First-principles data

According to r²SCAN+U+rVV10, F4SnV in No. 7 has an E_f of -2.70 eV atom⁻¹.
At the DFT (r2SCAN) level, Rh2S3 in R-3c shows an E_f of -0.63 eV atom⁻¹. Measurements on Rh2S3 (orthorhombic, Pbcn) find a formation enthalpy of -243 kJ/mol, or -0.504 eV/atom (298 K).
At the r²SCANh level, BaCo2O3 in Fdd2 shows an E_f of -1.89 eV atom⁻¹.
According to DFT (r2SCAN), NbCrPt5 in P6/mmm has an E_f of -0.29 eV atom⁻¹.
At the r²SCAN+U level, NaNiO4Os in No. 26 shows an E_f of -1.40 eV atom⁻¹.
At the DFT (r2SCAN) level, Cr2Cu5Ga3 in No. 11 shows an E_f of -0.07 eV atom⁻¹.
At the r²SCAN+rVV10 level, GeS5V2 in No. 2 shows an E_f of -0.85 eV atom⁻¹.
According to DFT (r2SCAN), AlN4TaTi in No. 62 has an E_f of -1.37 eV atom⁻¹.
According to DFT (r2SCAN), Ba2CuTaTe5 in No. 1 has an E_f of -0.93 eV atom⁻¹.
At the r²SCAN+rVV10 level, AlCdCuTe3 in No. 16 (spin polarisation off) shows an E_f of -0.42 eV atom⁻¹.
According to DFT (r2SCAN), Ta2O2N in C2221 has an E_f of -2.15 eV atom⁻¹.
At the r²SCAN+U level, MnO3Po in No. 148 shows an E_f of -1.43 eV atom⁻¹.
According to r²SCAN+rVV10, CuTiTeO5 in P212121 has an E_f of -1.87 eV atom⁻¹.
At the r²SCAN+rVV10 level, GeSn3Te4 in No. 8 shows an E_f of -0.21 eV atom⁻¹.
According to r²SCAN+U, VO2·H2O in C2/c has an E_f of -1.73 eV atom⁻¹.
According to r²SCAN+U, Ac2AlFeO6 in No. 125 has an E_f of -3.26 eV atom⁻¹.